HSE06 gives Fe(Ga)–As(N) in GaN (ground-state configuration in each charge state) (remark: not checked against measurements) a change in defect formation energy at -1.5% volumetric strain under hydrostatic deformation, charge state 0 of 328 meV, a change in defect formation energy at +1.5% volumetric strain under hydrostatic deformation, charge state 0 of -320 meV, a ΔE_form (-2% biaxial strain, (001) plane, q = 0) of 714 meV, a ΔE_form (+2% biaxial strain, (001) plane, q = 0) of -699 meV, a formation enthalpy change of the defect in charge state 0 with uniaxial loading along [100] to -1% strain, preferred orientation of 119 meV and a formation enthalpy change of the defect in charge state 0 with uniaxial loading along [100] to +1% strain, preferred orientation of -122 meV. HSE06 gives V(Al)–Ca(Al) in alpha-Al2O3 (ground-state configuration in each charge state) (remark: not checked against measurements) a formation energy relative to the unstrained crystal at -1.5% hydrostatic volume strain, charge -2, Fermi energy at the valence band edge of 394 meV, a formation energy relative to the unstrained crystal at +1.5% hydrostatic volume strain, charge -2, Fermi energy at the valence band edge of -413 meV, a formation energy at -2% (001) biaxial strain relative to the unstrained crystal, charge state -2, Fermi level at the valence band maximum of 367 meV, a formation energy at +2% (001) biaxial strain relative to the unstrained crystal, charge state -2, Fermi level at the valence band maximum of -988 meV, a formation energy at -1% strain under [100] uniaxial stress relative to the unstrained crystal, charge state -2, energetically most favourable orientation, Fermi level at the valence band maximum of -15 meV and a formation energy at +1% strain under [100] uniaxial stress relative to the unstrained crystal, charge state -2, energetically most favourable orientation, Fermi level at the valence band maximum of -250 meV. HSE06 predicts that Mg(Ga)–As(Ga) in AsGa (ground-state configuration in each charge state) has a formation energy relative to the unstrained crystal at -1.5% hydrostatic volume strain, charge +1, Fermi energy at the valence band edge of 76 meV, a formation energy relative to the unstrained crystal at +1.5% hydrostatic volume strain, charge +1, Fermi energy at the valence band edge of -74 meV, a ΔEf at -2% biaxial strain in the (001) plane, lowest-energy defect orientation, q = +1, EF = E_VBM of 180 meV, a ΔEf at +2% biaxial strain in the (001) plane, lowest-energy defect orientation, q = +1, EF = E_VBM of 2 meV, a formation energy at -1% strain under [110] uniaxial stress relative to the unstrained crystal, charge state +1, energetically most favourable orientation, Fermi level at the valence band maximum of 84 meV and a formation energy at +1% strain under [110] uniaxial stress relative to the unstrained crystal, charge state +1, energetically most favourable orientation, Fermi level at the valence band maximum of 2 meV. HSE06 gives H(i)–N(C) in 4H-CSi (space group #186) (ground-state configuration in each charge state) (remark: not checked against measurements) a change in defect formation energy at -1.5% volumetric strain under hydrostatic deformation, charge state 0 of -6 meV, a change in defect formation energy at +1.5% volumetric strain under hydrostatic deformation, charge state 0 of 5 meV, a ΔE_form (-2% biaxial strain, (001) plane, q = 0) of -78 meV, a ΔE_form (+2% biaxial strain, (001) plane, q = 0) of 41 meV, a formation enthalpy change of the defect in charge state 0 with uniaxial loading along [100] to -1% strain, preferred orientation of -34 meV and a formation enthalpy change of the defect in charge state 0 with uniaxial loading along [100] to +1% strain, preferred orientation of 0 meV.